First-principles data

compound	space group	system	functional	remark	b(¹⁰⁷Ag) (A∥ = a + 2b) [MHz]
β-Si3N4	-	silver in an interstitial position (Ag_{i}), charge 0, spin 1/2, about C3h symmetry, nucleus: Ag with 9 N at 2.53 to 2.86 Å and 3 Si at 2.71 Å, part of the defect and with the most spin	PBEsol on HSE06 geometries	transition-metal guests' couplings missed their lab check; the orbital term is left out, and may be large	-0.74
alpha-Al2O3	R-3c	silver atom occupying an aluminum lattice site (AgAl), charge +1, spin 1/2, about C1 symmetry, nucleus: Ag with 6 O at 1.96 to 2.12 Å, part of the defect and with the most spin	PBEsol on HSE06 geometries	transition-metal guests' couplings missed their lab check; the orbital term is left out, and may be large	-23.4
4H-SiC	P63mc	Ag on Si's site, 4H polytype, charge 0, spin 3/2, on the hexagonal site of Si, about C3v symmetry, nucleus: Ag with 4 C at 2.14 to 2.15 Å, part of the defect and with the most spin	PBEsol on HSE06 geometries	transition-metal guests' couplings missed their lab check; the orbital term is left out, and may be large	0.03